Simulation summary

hexagonal YAu4Sn (P6/mmm) was studied in DFT (r2SCAN), where its ρλ figure of merit along the worst transport axis equals 22.4 ×10⁻¹⁶ Ω m².